{"formula": "amorphous In2O3", "case": "In atom (neighbours O at 2.11, 2.15, 2.17, 2.21 and 2.25 Å; H at 1.93 Å; nearest metal In at 3.23 Å; 1.93 Å from the defect) at an O vacancy holding two H (charge +2; as one H on metal and a hydroxyl; the missing O was bonded to 4 In; nearest metals In at 1.9 Å, In at 2.2 Å, In at 2.3 Å, In at 2.5 Å and In at 3.7 Å)", "xc": "DFT-r2SCAN", "remark": "not checked against measurements; a learned potential made the glass; without the cell's charged background, about 0.2 eV higher per unit of positive charge; with the core hole its sign may differ", "initial-state In 1s core-level shift (CLS) from the mean In binding energy in the defect-free film [eV]": 0.20, "initial-state In 1s core-level binding energy shift relative to the same atom in the defect-free structure [eV]": 0.40}
{"formula": "N dangling bond bonded to three Ga, close to the interface of SiO2 on polar GaN faces", "case": "0.9 Å into the GaN from interface 2, the N face, (000-1), of GaN against SiO2, total charge 0, reaction: N• + H2 → N-H + H", "xc": "DFT-r2SCAN", "remark": "one path at one site in one model; not checked against measurements", "ΔEIS vs. DB⁰ + H2(g) [eV]": -0.01, "final-state energy relative to the isolated neutral dangling bond and gas-phase H2 [eV]": -0.36, "ΔE_rxn (separated reactants → separated products) [eV]": -0.25}
{"formula": "polar orthorhombic (Pca21) HfO2 with La on 18.8% of the cation sites and compensating vacancies on 4.69% of the O sites", "case": "stress-free, one quasi-random Hf26La6O61 cell, single domain, axis 1 the long one and 3 along the polarization as counted from fluorite", "xc": "DFT-HSE06", "remark": "not checked against measurements; the polar phase is strongly distorted", "d33 piezoelectric coefficient [pm/V]": -1.3, "d31 piezoelectric coefficient [pm/V]": -2.8, "d32 piezoelectric coefficient [pm/V]": -0.9, "d15 piezoelectric coefficient [pm/V]": -0.2, "d24 piezoelectric coefficient [pm/V]": 3.9, "d33,f with in-plane substrate clamping, along c [pm/V]": -2.44}
{"formula": "Ru(CO)4⁺ → CO⁺ + Ru(CO)3 (gas phase)", "xc": "ωB97M-V//ωB97X-D3(BJ)", "remark": "not checked against measurements", "dissociation energy (T = 0 K) [eV]": 8.69}
{"formula": "gaseous Te(SH)⁺", "case": "triplet, cation of: (sulfanyl)tellurium", "xc": "PBE0-D3(BJ)//ωB97X-D3(BJ)", "remark": "the singlet is spin-contaminated, so the true gap may differ much; a ground state's spin is unsure", "singlet–triplet splitting ΔEST (singlet minus triplet, no ZPE) [eV]": 0.14}
{"formula": "wurtzite-type AlN containing Zr at 6.25% of cation sites and charge-balancing cation vacancies at 2.08% of cation sites", "case": "(0001) film, biaxial strain ε = +2%, one quasi-random cation arrangement in an Al44Zr3N48 cell", "xc": "r²SCAN+rVV10", "mass density [g/cm^3]": 3.383, "effective frequency of polar phonons polarised perpendicular to c [cm⁻¹]": 623, "c-axis effective polar phonon wavenumber [cm⁻¹]": 506}
{"formula": "Ta(NH)Cl* → Ta(HCl)N* on the N-terminated ε-TaN(10-11) surface", "xc": "harmonic transition-state theory on optB88-vdW//rev-vdW-DF2", "remark": "the same calculation in rev-vdW-DF2 missed its lab check on barriers; only an estimate, as no saddle converged", "200 °C forward rate constant, log10(k/s⁻¹)": -14.6, "300 °C forward rate constant, log10(k/s⁻¹)": -9.7, "400 °C forward rate constant, log10(k/s⁻¹)": -6.2, "log₁₀ of the backward rate constant kb (s⁻¹) at 300 °C": 9.9}
{"formula": "Pd2Al3", "sg": "P-3m1", "case": "Pd excess of 0.2 at.%", "xc": "r²SCAN + dilute-defect thermodynamics", "remark": "this method missed its lab check on diffusion in compounds", "total effective activation energy (vacancy formation plus migration) for diffusion perpendicular to the c axis by Al vacancies at 300 °C [eV]": 2.72, "total effective activation energy (vacancy formation plus migration) for diffusion perpendicular to the c axis by Pd vacancies at 300 °C [eV]": 3.78, "basal-plane apparent activation energy for diffusion by the Al interstitial mechanism at 300 °C, formation plus migration [eV]": 2.07, "basal-plane apparent activation energy for diffusion by the Pd interstitial mechanism at 300 °C, formation plus migration [eV]": 2.20}
{"formula": "InAs (F-43m) with Mg on 1.56% of the In sites (2.8×10²⁰ cm⁻³)", "case": "periodic array of neutral dopants, at the undoped r2SCAN+rVV10 lattice, no spin-orbit coupling", "xc": "TASK on r²SCAN geometries", "remark": "not checked against measurements", "band velocity at EF normalised to the undoped value after correction for band folding by the dopant array": 0.98, "retained spectral weight (unfolded band, Fermi surface) [%]": 99, "Mg character of the band at the Fermi surface [%]": 0.2, "projected weight of the undoped band on the atom to be replaced, at the Fermi surface [%]": 0.4}
{"formula": "Σ9 (114)[1-10] symmetric tilt grain boundary in CsCl-type IrAl", "xc": "RPBE", "remark": "not checked against measurements", "work of separation [J/m²]": 3.38}
{"formula": "VSi2", "sg": "P6222", "case": "off-center N on Si's site", "xc": "RPBE + defect scattering theory", "remark": "not checked against measurements; only the initial slope, as a whole at.% may add far less", "direction-averaged residual resistivity per atomic percent in the dilute limit [μΩ cm per at.%]": 63.0}
{"formula": "ligand-exchange equilibrium [MoOF2(OH)(H2O)2] + HF ⇌ [MoOF3(H2O)2] + H2O in water", "xc": "PBE0-D3(BJ)/SMD//B3LYP-D4 with no outer waters", "remark": "not checked against measurements, and ωB97M-V/SMD's mean absolute error on binding constants is 8.1 log units; a structure keeps a stray imaginary mode", "log10(Keq) at T = 25 °C": 6.5}
{"formula": "MoO2Br2 adsorbed on Si-terminated hexagonal MoSi2(10-11)", "xc": "r²SCAN+rVV10//rev-vdW-DF2", "remark": "the same calculation in rev-vdW-DF2 missed its lab check", "ΔE_ads (negative for stable adsorption) [eV]": -3.88, "formation energy relative to Mo(s), HBr(g), H2O(g) and H2(g) [eV]": -4.34}
{"formula": "bare amorphous Al2O3", "case": "surface O atom (bonded to 2 Al, and to Al of the adsorbate; 0.1 Å above the adsorbate-free surface's top heavy atom; one of 2 alike) beside reacted AlMe3 (split into C2H6Al (on Al and O) and CH3 (on Al)), coverage 0.90 per nm²", "xc": "HSE06 ΔSCF on r²SCAN+rVV10 geometries", "remark": "its lab check passed, but had no case like this; one small patch, and a learned potential made the glass; other products may be lower", "O 1s XPS binding energy referred to the vacuum level of the surface before adsorption and calibrated to a single measured peak [eV]": 537.26, "ΔBE(O 1s) vs. the substrate peak [eV]": 0.44}
{"formula": "cuprite Cu2O", "case": "Cu-site Ba", "xc": "DFT-HSE06", "minimum Ba–O interatomic distance in charge state +1 [Å]": 2.46, "displacement of Ba from the lattice site in charge state +1 [Å]": 0.72}
{"formula": "phosphosilicate glass (P/Si molar ratio 0.125, simulated as Si32P4O74)", "case": "one Cl2 molecule, site of lowest insertion energy in one supercell, nearest atom of the unperturbed glass 3.07 Å from its center, tightest contact Cl–O 3.00 Å, thermal motion neglected", "xc": "r²SCAN+rVV10", "remark": "the glass is a bond-switching model", "highest harmonic eigenfrequency of the guest with the glass immobilised [cm⁻¹]": 550, "2nd highest harmonic frequency from the guest-only partial Hessian [cm⁻¹]": 110, "3rd highest harmonic vibrational wavenumber of the guest in the rigid glass [cm⁻¹]": 100, "4th highest harmonic frequency of the guest (host atoms fixed) [cm⁻¹]": 80, "5th highest harmonic frequency of the guest (host atoms fixed) [cm⁻¹]": 60, "6th highest harmonic frequency of the guest (host atoms fixed) [cm⁻¹]": 50}